Calculated properties

WO3 [P21/c], Br on O's site, on the 4e site with 2 W neighbours at a mean 1.97 Å, in the growth that favours it most, with chemical potentials relative to the elements of -1.08 eV for Br and -2.3 eV for O by r2SCAN with HSE06 band edges + a hydrogenic model with r2SCAN's band mass (remark: not checked against measurements) -> ΔE<sub>f</sub>(q = 0) with the Fermi energy at the VBM 2.58 eV